Calculated properties

formula  space group  functional  mean Bader effective charge Q$_{B}$ of Mn [e]  mean Bader effective charge Q$_{B}$ of Co [e]  mean Bader effective charge Q$_{B}$ of Ni [e]
MnCoNi$_{2}$ intermetallic  P4/mmm  r2SCAN meta-GGA  0.62  0.03  -0.33